First-principles data

Cu1 Ru2 Sc4 Sn1 (space group R-3m, No. 166) / DFT-r2SCAN / unscreened free-electron (Drude) plasma energy: 3.63 eV / first (lowest) plasmon energy: 13.63 eV / solar absorptivity of the opaque material: 45 % / visible light transmission (VLT) through a 10 nm film: 31 % / hyperbolic spectral bandwidth Δ(ħω): 0.00 eV / average interband contribution to Im(ε) in the 800–2500 nm range: 36
Pt5 S6 Tl2 (space group P2_1/c, No. 14) / DFT-r2SCAN / principal component of the electric field gradient at the thallium site: 11.2 ×10²¹ V/m² / Tl quadrupolar asymmetry parameter η_Q: 0.75
Pd4PtCu5 (space group P4/mmm) / DFT-r2SCAN / CIE 1976 lightness: 82 / CIELAB a*: 0.00 / colour coordinate b*: 4 / C*_ab: 4
MgHf4SnC2 (space group P-6m2) / DFT-r2SCAN / interband ε_2 at 3 eV: 10 / interband ε_2 at 5 eV: 8.6
C5H5NCl2 (space group P2_1/m, No. 11) / r²SCAN+rVV10 / H–N nearest-neighbor distance: 1.06 Å / C–H nearest-neighbor distance: 1.08 Å / distance between nearest carbon atoms: 1.38 Å / C–Cl nearest-neighbor distance: 1.72 Å / H–Cl nearest-neighbor distance: 1.93 Å
Au1 Ba1 Ca2 (space group Cmcm, No. 63) / DFT-r2SCAN / cell volume per atom: 38 A^3/atom
MgZr3Zn2 (space group P4/mmm) / DFT-r2SCAN (remark: metallic, and in good metals electrons carry most of the heat) / Pugh's ratio B/G: 2.22 / speed of longitudinal sound waves: 5.01 km/s / shear-wave speed c_s: 2.66 km/s / average sound velocity: 2.97 km/s / θ_Debye: 329 K / κ_L,min: 0.79 W/m·K
As1 Cu2 La2 O2 Te1 (space group P4mm, No. 99) / DFT-r2SCAN / La 5d electron count per atom (filled states): 1.4 / barycentre of the filled part of the La 5d band referenced to the Fermi energy: -3.94 eV / La 4f electron count per atom (filled states): 0.2 / barycentre of the filled part of the La 4f band referenced to the Fermi energy: -2.96 eV / Cu 3d electron count per atom (filled states): 9.7 / barycentre of the filled part of the Cu 3d band referenced to the Fermi energy: -2.64 eV
Pd2PtP (space group Pnma) / DFT-r2SCAN / average QTAIM atomic volume of Pd: 15.0 Å^3 / average QTAIM atomic volume of Pt: 18.1 Å^3 / average QTAIM atomic volume of P: 11.3 Å^3
Cd1 Cl6 Li2 Mg1 (space group R3, No. 146) / DFT-r2SCAN / CBM effective mass: 0.60 mₑ
HfRuRhIn (space group F-43m) / DFT-r2SCAN / cell volume per atom: 17 A^3/atom
Cm2CBr2 (space group P-3m1, No. 164) / r²SCAN+rVV10 / Cm–C nearest-neighbor distance: 2.60 Å / Cm–Br nearest-neighbor distance: 2.96 Å